Crystal & Space group & System & Method & Remark & Result & measured \\
\hline
ScSbSe$_3$ & R3m & - & HSE06 with spin-orbit coupling where it matters, over all directions & - & m$_e$* 0.55 m₀ & - \\
Li$_2$TaNbO$_4$ & P-6m2 & - & r²SCAN & - & heat of formation -2.6 eV/atom & - \\
(0001) ordered In$_{0.5}$GaAl$_{0.5}$BiSb surface & R3m & - & r²SCAN & - & surface energy per unit area 0.5 J/m2 & - \\
Be2NiO3 & P-4m2 & (101) surface, no spin & r²SCAN & may be polar & surface energy per unit area 1.6 J/m2 & - \\
Sr$_2$CuTaO$_6$ & C2/m & - & r²SCAN+U & - & theoretical energy gap 1.3 eV & - \\
TiV4MoSi2 & P-4m2 & - & r²SCAN & - & volume 14 Å3/atom & - \\
ZnCoS$_2$ & I-42d & - & HSE06 & - & theoretical energy gap 3.2 eV & - \\
BaSb$_2$F$_{12}$ & P-1 & - & r²SCAN & - & electronic part of the relative permittivity (ε$_{el}$) 2.22 & - \\
anatase HfO$_2$ & I4$_1$/amd & temperature: 300, grain: 20 & Boltzmann equation in the hybrid HSE06 & - & average κ$_L$ at room temperature (HSE06, BTE) 18.55 W m⁻¹ K⁻¹; lowest principal lattice thermal conductivity (LTC) at room temperature from an HSE06 phonon BTE calculation 10.23 W m⁻¹ K⁻¹; max-to-min anisotropy ratio of the phonon thermal conductivity at room temperature from HSE06 BTE calculations 2.22; mean relative phonon linewidth at room temperature (BTE, HSE06) 1.30 %; wave-like tunneling fraction of κ$_L$ at room temperature from the Boltzmann transport equation with HSE06 1.00 %; HSE06 mean lattice thermal conductivity κ$_{lat}$ at room temperature including boundary scattering in 20 nm grains 7 W m⁻¹ K⁻¹ & HfO2 (monoclinic, P21/c): thermal conductivity 1.14 W/(m K) \\
Li$_2$HfAs$_2$ & P-3m1 & - & r²SCAN+rVV10 & - & ρ 6.26 g/cm³; formation energy with respect to competing phases -38 meV/atom; energy of cohesion 4.19 eV/atom; electronic density of states at the Fermi level N(E$_F$) 0.05 per eV per atom & - \\
In$_2$SiTe & I-42d & temperature: 600, bands: hse06, carriers: holes, doping: 19 & phonons at Γ and the response to a field (r²SCAN) & - & ε$_{static}$ as supplied to AMSET 15.3; ħω_po 19 meV & - \\
KCuS$_2$ & C2/c & - & HSE06 & - & theoretical energy gap 1.8 eV & - \\
CsPdTe & Pnma & - & PBEsol & - & incompressibility 19 GPa & - \\
RbBaSnNbO$_6$ & F-43m & - & r²SCAN & - & heat of formation -2.6 eV/atom & - \\
CaLa(PO$_4$)F$_2$ & Cc & - & HSE06 & - & theoretical energy gap 7.4 eV & - \\
PF$_3$ & Cm & - & BSE on r²SCAN & - & linear dichroism in P K-edge XAS 1.87 Mb; Bethe-Salpeter exciton binding energy E$_b$ of the first P 1s absorption peak 6.6 eV & - \\
NF$_3$ & I-43m & - & rev-vdW-DF2 & - & magnetic moment per atom 0.0 μB per atom & - \\
SrBi$_3$ & Pm-3m & - & isotropic Eliashberg theory in r²SCAN & - & superconducting critical temperature T$_c$ from the isotropic Eliashberg equations 4.8 K & superconducting temperature 5.62 K (L1_2) \\
CaPdO$_3$ & Cmcm & start: r²SCAN, carriers: electrons & G0W0 from r²SCAN, with spin-orbit coupling where it matters, at 300 K & - & m*$_{DOS}$ (electrons, G0W0) 5.22 m₀ & - \\
SmOBr & P4/nmm & - & HSE06 & 4f levels left out & theoretical energy gap 5.6 eV & - \\
Mg3Si2Te6 & R-3 & (0001) surface & r²SCAN+rVV10 & - & ionisation energy 4.9 eV & - \\
AgCdVO$_4$ & Pnma & - & HSE06 & - & theoretical E$_g$^dir 3.63 eV & - \\
BeAl$_2$GeN$_4$ & I-4 & - & r²SCAN & - & ρ 4.03 g/cm³; formation energy with respect to competing phases 32 meV/atom; energy of cohesion 5.41 eV/atom & - \\
BeZr$_6$I$_{12}$ & R-3 & - & r²SCAN & - & incompressibility 16 GPa & - \\